{"formula": "Ti2C", "sg": "Fd-3m", "case": "La substituting for Ti, 1 in 32", "xc": "r²SCAN", "unit-cell parameter a [Å]": 8.676, "⟨d⟩ from the doped site to its 3 NNs [Å]": 2.522, "volumetric strain based on volume per atom [%]": 1.967}
{"formula": "orthorhombic CaYZn₄", "sg": "Immm, no. 71", "xc": "r²SCAN", "unit-cell parameter a [Å]": 4.426, "b-axis length [Å]": 7.276, "unit-cell edge length c [Å]": 7.659, "density [g/cm³]": 5.259, "mean nearest-neighbor separation [Å]": 2.732, "shortest nearest-neighbor distance [Å]": 2.556}
{"formula": "monoclinic BaPd₂SnSb", "sg": "P2₁/m, no. 11", "xc": "r²SCAN", "unit-cell parameter a [Å]": 4.724, "b-axis length [Å]": 4.706, "unit-cell edge length c [Å]": 10.95, "density [g/cm³]": 8.056, "mean nearest-neighbor separation [Å]": 2.850, "angle β between the conventional lattice vectors a and c [deg]": 90.71}
{"formula": "CsCl-type VRu", "case": "Y_V, 1 in every 16 substituted", "xc": "r²SCAN", "unit-cell parameter a [Å]": 3.015, "⟨d⟩ from the doped site to its 8 NNs [Å]": 2.765, "volumetric strain based on volume per atom [%]": 2.890}
{"formula": "monoclinic Ga₂SSeTe", "sg": "Cm, no. 8", "case": "Bi_Se, 1 in every 6 substituted", "xc": "r²SCAN", "unit-cell parameter a [Å]": 13.05, "b-axis length [Å]": 3.907, "unit-cell edge length c [Å]": 5.815, "⟨d⟩ from the doped site to its 2 NNs [Å]": 2.655, "volumetric strain based on volume per atom [%]": 1.448}
{"formula": "trigonal Ti₂Mo₂AlC₃", "sg": "P3m1, no. 156", "case": "N_C (site 6 of 6), 5.56% N-doped", "xc": "r²SCAN", "unit-cell parameter a [Å]": 3.039, "unit-cell edge length c [Å]": 23.65, "⟨d⟩ from the doped site to its 6 NNs [Å]": 2.200, "volumetric strain based on volume per atom [%]": -0.045}
{"formula": "In5Al3P5As3", "sg": "P3m1", "case": "Te substituting for As (site 1 of 3), 1 in 9", "xc": "r²SCAN", "unit-cell parameter a [Å]": 4.114, "unit-cell edge length c [Å]": 27.17, "⟨d⟩ from the doped site to its 4 NNs [Å]": 2.797, "volumetric strain based on volume per atom [%]": 1.143}
{"formula": "CsV5Se8", "sg": "C2/m", "case": "I substituting for Se (site 4 of 4), 1 in 24", "xc": "GGA-PBEsol", "remark": "doubtful", "unit-cell parameter a [Å]": 18.29, "b-axis length [Å]": 3.470, "unit-cell edge length c [Å]": 9.186, "⟨d⟩ from the doped site to its 3 NNs [Å]": 2.770, "volumetric strain based on volume per atom [%]": 1.969}
{"formula": "orthorhombic P₄N₆O", "sg": "Pnnm, no. 58", "case": "Sb_N (3-fold site), 1 in every 24 substituted", "xc": "HSE", "unit-cell parameter a [Å]": 6.114, "b-axis length [Å]": 6.940, "unit-cell edge length c [Å]": 6.903, "⟨d⟩ from the doped site to its 3 NNs [Å]": 2.446, "volumetric strain based on volume per atom [%]": 2.190}
{"formula": "NiCu4", "case": "(110) film, about 8 Å thick ({210} on the underlying cubic axes)", "xc": "GGA-PBEsol", "unit-cell parameter a [Å]": 3.550, "b-axis length [Å]": 7.900, "mean nearest-neighbor separation [Å]": 2.431, "thickness between the outermost atoms [Å]": 6.867}
{"formula": "V₂AlC MAX phase", "case": "Ir_V, 1 in every 16 substituted", "xc": "r²SCAN", "unit-cell parameter a [Å]": 2.897, "unit-cell edge length c [Å]": 13.06, "⟨d⟩ from the doped site to its 3 NNs [Å]": 2.182, "volumetric strain based on volume per atom [%]": 0.456}
{"formula": "tetragonal ZrNi₂Ge₃", "sg": "I4/mmm, no. 139", "case": "Bi_Ge (5-fold site), 1 in every 12 substituted", "xc": "r²SCAN", "unit-cell parameter a [Å]": 3.966, "unit-cell edge length c [Å]": 24.14, "⟨d⟩ from the doped site to its 5 NNs [Å]": 2.516, "volumetric strain based on volume per atom [%]": 3.475}
{"formula": "C11b Cr₂Al", "case": "Cu_Cr, 1 in every 18 substituted", "xc": "r²SCAN", "unit-cell parameter a [Å]": 2.918, "unit-cell edge length c [Å]": 8.703, "⟨d⟩ from the doped site to its 4 NNs [Å]": 2.481, "volumetric strain based on volume per atom [%]": -0.016}
{"formula": "Hf2TiNbSi8", "sg": "C222", "xc": "r²SCAN", "unit-cell parameter a [Å]": 4.928, "b-axis length [Å]": 8.453, "unit-cell edge length c [Å]": 8.713}
{"formula": "trigonal V₈Ga₂C₃N₃", "sg": "P3̄m1, no. 164", "xc": "r²SCAN", "unit-cell parameter a [Å]": 2.921, "unit-cell edge length c [Å]": 22.21}
{"formula": "orthorhombic Nb₂Tl₅S₄Br₉", "sg": "Immm, no. 71", "xc": "HSE", "unit-cell parameter a [Å]": 7.384, "b-axis length [Å]": 10.33, "unit-cell edge length c [Å]": 16.21}